Calculated properties

SevenNet-l3i5 (machine-learned potential) run on Ge2O6SSe (Pm) (remark: doubtful: it relaxed to a cell whose proportions differ from the given one's by over 8%) finished: softest optical mode frequency at q = 0 (negative if unstable) = 44.67 cm-1
PBE run on As3GaIn4P2 (Imm2), +3% biaxial strain in the (100) plane finished: first-shell In bond distance (max.) = 2.715 angstrom, out-of-plane strain ε⊥ for the (100) orientation = -1.638 %
PBEsol run on CdB2HfO6 (R-3), +0.8% biaxial strain in the (0001) plane finished: atomic volume = 10.9 Å^3/atom
CHGNet 0.3.0 (machine-learned potential) run on CaAl2Si2-type As2BaCd2 (P-3m1) finished: atomic volume = 28.9 Å^3/atom